First-principles data

Within vdW-DF, neutral V<sub>Ag</sub> (next to 8 Ag and 4 Au) in Au<sub>2</sub>Ag<sub>7</sub>InSn<sub>2</sub> (Amm2) (36-atom simulation cell, with respect to the elemental phases) (remark: doubtful: it includes the strain energy of another functional's geometry) is found to have a ΔE<sub>f</sub> of 0.47 eV.
The (010) surface of Ca2NiWO6 (P21/c) (11.0 Å film) was studied in r2SCAN+rVV10, where its E<sub>surf</sub> equals 1.70 J/m^2.
Within r²SCAN, neutral Li<sub>i</sub> in Li<sub>2</sub>NiCuO<sub>4</sub> (P2/m) (32-atom simulation cell, with respect to the elemental phases) is found to have a ΔE<sub>f</sub> of -1.65 eV.
The (110) surface of Ca2Ta2O7 (C2/m) (10.9 Å film) was studied in HSE06, where its EA equals 1.92 eV.
Within HSE06, a (100)-oriented Ba<sub>2</sub>Cu<sub>2</sub>O<sub>3</sub> surface (C2/m) (slab thickness = 19.4 Å) is found to have an ionization potential (IP) of 4.39 eV.
Within r²SCAN, Te<sub>P</sub> (6-fold site) in In<sub>2</sub>PSb (P-1) (sublattice concentration 1/9) is found to have an energy of substitution of -0.44 eV.
Within HSE06, Cd<sub>4</sub>TeSe<sub>2</sub>S (Pm) (remark: doubtful: it includes the strain energy of another functional's geometry) is found to have an excess enthalpy over a mechanical mixture of P3m1 Cd<sub>2</sub>SeS and P3m1 Cd<sub>2</sub>TeSe of 3.310 meV per atom.
A (001) surface slab of Mg<sub>5</sub>In<sub>2</sub>Sn<sub>2</sub> (roughly 12 angstroms thick, using the ordered phase's crystallographic axes, outermost indium atoms replaced by cadmium) was studied in LDA, where its vacuum work function equals 3.90 eV.
Within AM05, neutral V<sub>Co</sub> in NiCo<sub>2</sub>Te<sub>4</sub> (I4<sub>1</sub>/amd) (28-atom supercell) is found to have a N(E) within ~0.4 eV of E<sub>F</sub> of 0.626 states/eV per atom.
TiSnS<sub>2</sub>Se<sub>2</sub> (Imm2) was studied in PET-OMat-S (machine-learned potential), where its wavenumber of the lowest-lying optical phonon at the Brillouin zone centre (negative if imaginary) equals -77.28 cm-1.
Neutral Ta<sub>i</sub> in NaTaN<sub>2</sub> (I-42d) (32-atom supercell) was studied in optB86b-vdW (remark: doubtful: the moment doesn't fit the electron count, so bands are partly filled on this k-mesh), where its theoretical largest spacing between adjacent energy levels near the Fermi level equals 1.212 eV and its theoretical gap between the highest occupied and lowest unoccupied levels equals 0.000 eV.
S<sub>P</sub> (next to 2 Ga and 2 In) in In<sub>2</sub>GaAlP<sub>4</sub> (Amm2) (sublattice concentration 1/24) was studied in MACE-MPA-0 (machine-learned potential), where its energy of substitution equals -0.35 eV.
Within HSE06, a neutral Pd vacancy (site 4 of 4) in MgPd9Cu2 (P4/mmm) (48-atom cell) is found to have a N(E) within ~0.4 eV of E<sub>F</sub> of 0.620 states/eV per atom.
a (010)-oriented Rh<sub>5</sub>Si<sub>3</sub> surface (Pbam) (slab thickness = 15.2 Å) was studied in LDA (remark: doubtful: it includes the strain energy of another functional's geometry), where its E<sub>surf</sub> equals 2.61 J/m^2.
Mg2NiPdO6 (R3) was studied in TM, where its average volume per atom equals 9.9 Å³ per atom.
a (110)-oriented Zn<sub>2</sub>OS surface (I-42d) (slab thickness = 3.5 Å) was studied in HSE06, where its ionization potential (IP) equals 7.12 eV.
Within HSE06, As<sub>S</sub> (site 2 of 3) in HgZn<sub>5</sub>S<sub>3</sub>Se<sub>3</sub> (Pmm2) (sublattice concentration 1/6) is found to have a theoretical largest spacing between adjacent energy levels near the Fermi level of 1.593 eV and a theoretical gap between the highest occupied and lowest unoccupied levels of 0.000 eV.
Neutral Co<sub>Mn</sub> in MnCo<sub>3</sub> (P-6m2) (36-atom supercell) was studied in r²SCAN, where its N(E) within ~0.4 eV of E<sub>F</sub> equals 0.922 states/eV per atom, its spin polarization near E<sub>F</sub> equals -67.65 %, its total spin moment per cell equals 77.35 Bohr magnetons and its maximum local spin moment equals 3.545 Bohr magnetons.
The (100) surface of SSeTeZn₃ (Imm2) (4.0 Å film) was studied in r²SCAN, where its ⟨d<sub>NN</sub>⟩ equals 2.345 Å, its geometric slab thickness excluding atomic radii equals 3.856 Å and its shortest nearest-neighbor distance equals 2.239 Å.
Mo<sub>2</sub>SSe<sub>2</sub>Te (Cm) was studied in r2SCAN+rVV10 (remark: doubtful), where its effective mass of electrons equals 0.57 m_0.
Within SCAN+rVV10, a (001)-oriented SrMg<sub>4</sub>Ag<sub>2</sub> surface (P4<sub>2</sub>/mnm) (slab thickness = 9.1 Å) (remark: doubtful: it includes the strain energy of another functional's geometry) is found to have an E<sub>surf</sub> of 0.92 J/m^2.
Within HSE06, LaYPt<sub>4</sub>Ni<sub>6</sub> (Immm) is found to have an average volume per atom of 16.3 Å³ per atom.
a (100)-oriented Nb<sub>2</sub>W<sub>3</sub>Mo<sub>6</sub> surface (C2/m) (slab thickness = 14.2 Å) was studied in LDA, where its N(E) within ~0.2 eV of E<sub>F</sub> equals 0.685 states/eV per atom.
a (001)-oriented CrRh<sub>2</sub> surface (I4<sub>1</sub>/amd) (slab thickness = 22.6 Å) was studied in vdW-DF, where its N(E) within ~0.2 eV of E<sub>F</sub> equals 1.033 states/eV per atom, its spin polarization near E<sub>F</sub> equals 38.82 % and its maximum local spin moment equals 3.050 Bohr magnetons.